First-principles data

Within r2SCAN meta-GGA, Li12Al13O26 (P1) (remark: the magnetic order is undecided) is found to have a largest atomic moment of 0.44 μB, a magnetisation of 0.03 T and a lead of parallel spins over the best other order of 0.0 meV per magnetic atom.